Simulation summary

crystal; space group; system; method; remark; substitution energy E_sub [eV]
Ge3Si; P3m1, trigonal; indium atom occupying a germanium lattice site (InGe) (site 2 of 6), 1 in 24; rSCAN; doubtful: it includes the strain energy of another functional's geometry; 0.89
vacancy-ordered double perovskite Rb2SnBr6; -; K-on-Rb substitution, 1-in-8 replacement; PBEsol; -; 0.18
NbWS4; P-6m2, hexagonal; phosphorus atom occupying a sulfur lattice site (PS) (next to 3 Nb), 1 in 16; PBE+D3(BJ); -; 2.16
GeSi2N4; Pm, monoclinic; tin atom occupying a silicon lattice site (SnSi) (site 4 of 4), 1 in 8; PET-OMat-S (machine-learned potential); -; 3.82
NbRuAl2; I-4m2, tetragonal; platinum atom occupying a ruthenium lattice site (PtRu), 1 in 8; PBEsol; -; -0.55
Mg2Zr3O8; P6_3mc, hexagonal; lanthanum atom occupying a zirconium lattice site (LaZr), 1 in 6; PBE; -; 3.41
YScSi2O7; C2, monoclinic; gallium atom occupying a silicon lattice site (GaSi), 1 in 6; PBEsol; -; 5.71
Pt3PdSi4; Pm, monoclinic; gold atom occupying a palladium lattice site (AuPd), 1 in 4; MACE-MPA-0 (machine-learned potential); -; 1.58
Al1 As2 B1; No. 160; Zn-on-B substitution, site fraction 1/7; PBE+D3; -; -1.30
PbFe2ZrO6; R3, rhombohedral; barium atom occupying a lead lattice site (BaPb), 1 in 4; PBE; -; -3.53
Ga3As2Sb; I-4m2, tetragonal; indium atom occupying a gallium lattice site (InGa) (next to 4 As), 1 in 15; PBE; -; 0.17
HfZr2TiO8; Pm, monoclinic; copper atom occupying a titanium lattice site (CuTi), 1 in 4; r2SCAN; doubtful: it includes the strain energy of another functional's geometry; 9.78